Computed values

With r2SCAN+rVV10, we obtain for defect chalcopyrite CdIn₂Se₄ an energy given off on taking up O2 of 4.00 eV per molecule and a mass that the first step takes up as O2 of 7.3 %.
Calculations on Ba2ZnP2 (Ibam) with r2SCAN meta-GGA yield an energy given off on taking up O2 of 8.53 eV per molecule and a mass that the first step takes up as O2 of 15.9 %.
Calculations on RbAuTe (Cmcm) with r2SCAN+rVV10 (remark: the crystal is unstable) yield an energy given off on taking up O2 of 3.97 eV per molecule.
Calculations on KLaTe₄ (P4/nbm) with r2SCAN+rVV10 (remark: the crystal is unstable) yield an energy given off on taking up O2 of 7.07 eV per molecule.
With r2SCAN+rVV10, we obtain for CdZn₂Se₃ (Cmc2₁) an energy given off on taking up O2 of 3.37 eV per molecule and a mass that the first step takes up as O2 of 6.7 %.
Calculations on Ta₂NbAu (Ama2) (species: O2) with r2SCAN meta-GGA yield an energy given off on taking up O2 of 8.75 eV per molecule and a mass that the first step takes up as O2 of 2.5 %.
Calculations on CdCN₂ (R3) with r2SCAN+rVV10 (remark: the crystal is unstable) yield an energy given off on taking up O2 of 5.47 eV per molecule.
Calculations on IrPS (Pca21) with r2SCAN+rVV10 yield an energy given off on taking up O2 of 4.59 eV per molecule and a mass that the first step takes up as O2 of 15.7 %.
Calculations on CsCuSe₄ (P2₁) with r2SCAN meta-GGA (remark: the crystal is unstable) yield an energy given off on taking up O2 of 2.81 eV per molecule.
Calculations on ZnCN₂ (I4̄2d) with r2SCAN+rVV10 yield an energy given off on taking up O2 of 5.34 eV per molecule and a mass that the first step takes up as O2 of 15.2 %.
Calculations on Dy₄N₂Se₃ (C2/m) with r2SCAN meta-GGA yield an energy given off on taking up O2 of 8.11 eV per molecule and a mass that the first step takes up as O2 of 2.1 %.
Calculations on HgTe (Pnma) with r2SCAN+rVV10 (remark: the crystal is unstable) yield an energy given off on taking up O2 of 3.18 eV per molecule.
With r2SCAN meta-GGA, we obtain for CuInSnS₄ thiospinel (Imma) an energy given off on taking up O2 of 4.01 eV per molecule and a mass that the first step takes up as O2 of 5.5 %.
With r2SCAN+rVV10, we obtain for hexagonal GeSb₄Te₇ (P3̄m1) (remark: the crystal is unstable) an energy given off on taking up O2 of 5.76 eV per molecule.
Calculations on AgCuS (Cmcm) with r2SCAN meta-GGA yield an energy given off on taking up O2 of 3.39 eV per molecule and a mass that the first step takes up as O2 of 31.5 %.
With r2SCAN+rVV10, we obtain for Cs₂TeSe₄ (Cmcm) an energy given off on taking up O2 of 3.26 eV per molecule and a mass that the first step takes up as O2 of 5.1 %.
With r2SCAN meta-GGA, we obtain for CdAs₂P₂ (P2₁/c) (remark: the crystal is unstable) an energy given off on taking up O2 of 6.59 eV per molecule.
With r2SCAN meta-GGA, we obtain for RbAcHgTe₃ (Cmcm) an energy given off on taking up O2 of 6.61 eV per molecule and a mass that the first step takes up as O2 of 0.5 %.
Calculations on TlInS2 (C2/c) with r2SCAN meta-GGA (remark: the crystal is unstable) yield an energy given off on taking up O2 of 4.01 eV per molecule.
Calculations on CsPt2Se3 (R-3m) with r2SCAN+rVV10 yield an energy given off on taking up O2 of 2.95 eV per molecule and a mass that the first step takes up as O2 of 4.2 %.
Calculations on HgZnS₂ (I4̄2d) with r2SCAN+rVV10 (remark: the crystal is unstable) yield an energy given off on taking up O2 of 3.92 eV per molecule.
Calculations on Rb₄CdAs₂ (R3̄m) with r2SCAN+rVV10 yield an energy given off on taking up O2 of 6.76 eV per molecule and a mass that the first step takes up as O2 of 7.9 %.
Calculations on ZnMnO₂ (Pmn2₁) (species: O2) with r2SCAN+U yield an energy given off on taking up O2 of 5.22 eV per molecule and a mass that the first step takes up as O2 of 3.5 %.
Calculations on Rb₃AsTe₃ (P1̄) with r2SCAN+rVV10 (remark: the crystal is unstable) yield an energy given off on taking up O2 of 5.14 eV per molecule.